DFT results

| Crystal | Symmetry | System | Theory | Remark | Result |
|---|---|---|---|---|---|
| Mg2Cd2S3Se | P3m1 | In substituting for Cd (next to 1 S and 3 Se), 1 in 8 | r2SCAN | doubtful: the moment doesn't fit the electron count, so bands are partly filled on this k-mesh | net μ_spin per cell 0.778 μB; largest local magnetic moment (spin contribution) 0.193 μB |
| Au3Sn2Bi | P21/m | (100) surface, 14.4 Å film | PBEsol | - | calculated bandgap energy 0.0 eV |
| AuUCsSe3(110) | Cmcm, orthorhombic | 8.0 Å film | PBEsol | - | work function Φ 3.9 eV |
| RhBa2 | P-3m1, trigonal | - | r2SCAN | - | a 4.538 Å; c lattice constant 21.61 Å; density 4.880 g/cm³; mean distance to the closest neighbouring atom 3.054 Å; min. internuclear distance 3.035 Å |
| CdCl2-type CoCl2 | - | sheet, 3 layers | HSE06 | - | CBM depth below vacuum 4.0 eV |
| Sc5Au4In | P4/mmm | (101) surface, 6.6 Å film | r2SCAN | - | mean distance to the closest neighbouring atom 2.780 Å; film thickness (nucleus to nucleus) 5.958 Å; min. internuclear distance 2.732 Å |
| Al4Pt3IrY2 | P-4m2, tetragonal | Sn-for-Al substitution (site 1 of 3), 1 in 16 | r2SCAN | - | electronic DOS in a window of about ±0.4 eV centered on the Fermi energy 0.493 states/eV per atom |
| Ba2Au4AgZn3 | C222 | Al substituting for Zn (4-fold site), 1 in 9 | PBEsol | - | electronic DOS in a window of about ±0.4 eV centered on the Fermi energy 0.433 states/eV per atom |
| Sr2Au7Zn | P-4m2 | neutral Au vacancy (site 4 of 5), 30-atom cell, from the pure elements | r2SCAN | - | formation energy 0.6 eV |
| PdZr2Hf | P4/mmm, tetragonal | neutral Hf interstitial, 32-atom cell | HISS | - | electronic DOS in a window of about ±0.4 eV centered on the Fermi energy 0.730 states/eV per atom |
| ZnPdMg3 | - | (110) film, about 9 Å thick (on the ordered crystal's own axes) | HSE06 | - | work function Φ 3.5 eV |
| Ga4N3P | R3m, rhombohedral | neutral P monovacancy, 32-atom cell, from the pure elements | HSE06 | doubtful: it includes the strain energy of another functional's geometry | formation energy 0.8 eV |
| ordered Hg0.5Zn0.5Te(100) | Pna2_1, orthorhombic | 3.8 Å film | r2SCAN | - | specific surface energy 0.2 J/m^2 |
| hexagonal GaYO3 | P6_3cm, hexagonal | Rh-for-Ga substitution, 1 in 6 | r2SCAN | - | substitution energy E_sub 4.4 eV |
| Ag2TeSeS | Cm, monoclinic | - | r2SCAN | - | formation energy per atom 0.0 eV/atom |
| HfTa3N6 | P21/m | neutral Ta vacancy (site 1 of 3), 40-atom cell, from the pure elements | PBEsol | - | formation energy 6.6 eV |
| ZnTa8 | I4/mmm, tetragonal | neutral interstitial O atom, 27-atom cell | r2SCAN | - | max. displacement of host atoms 0.287 Å |
| Nb4AlC2P | P-6m2 | neutral Al-on-Nb antisite (site 1 of 2), 32-atom cell, from the pure elements | LDA | doubtful: it includes the strain energy of another functional's geometry | formation energy 2.6 eV |
| NaSbSeS | P2/m, monoclinic | - | r2SCAN | - | volume per atom 24 Å³ per atom |
| AlIn2P3(110) | Cmc2_1, orthorhombic | 4.0 Å film | HSE12 | - | calculated bandgap energy 3.2 eV |
| Ni6AlTe2 | Cm | neutral Te vacancy (8-fold site), 36-atom cell | GAM | - | electronic DOS in a window of about ±0.4 eV centered on the Fermi energy 0.909 states/eV per atom |
| NbWMo2Se8 | Imm2 | - | HLE17 | - | electronic DOS in a window of about ±0.4 eV centered on the Fermi energy 0.306 states/eV per atom |
| MoWS2Te2 | - | As-for-S substitution (next to 1 Mo and 2 W) in a sheet, 1 in 12 | HSE06 | doubtful: it includes the strain energy of another functional's geometry | substitution energy E_sub 1.8 eV |
| Pb2SnS2Se | P-3m1 | As substituting for Se, 1 in 4 | PBEsol | doubtful | substitution energy E_sub 1.3 eV |
| BiYK2S4 | P2/m, monoclinic | neutral Y antisite on the Bi site, 32-atom cell, from the pure elements | vdW-DF3-opt2 | - | formation energy -4.6 eV |
| Na2ThF6 | P321 | (10-10) surface, 5.2 Å film | HISS | - | IP 9.9 eV |
| Cu4Ni2Y(101) | I4/mmm, tetragonal | 11.3 Å film | HSE12s+SOC | - | work function Φ 4.4 eV |
| Sc5S2(001) | C2/c, monoclinic | 12.4 Å film | HSE06 | doubtful: it includes the strain energy of another functional's geometry | specific surface energy 1.3 J/m^2 |
| Sn5BaTe6(010) | C2/m, monoclinic | 20.4 Å film | HSE06 | - | calculated bandgap energy 0.7 eV |
| In8Si3GeO4 | C2, monoclinic | - | OFR2 | doubtful: it includes the strain energy of another functional's geometry | ΔE_mix vs. I-42d In2GeO and I-42d In2SiO 0.286 meV per atom |
| NbTi2SiC4 | P3m1 | (11-20) surface, 4.9 Å film | r2SCAN+SOC | - | work function Φ 3.8 eV |
| In6GaN2As5 | R3m | - | r2SCAN | - | electronic DOS in a window of about ±0.4 eV centered on the Fermi energy 0.096 states/eV per atom |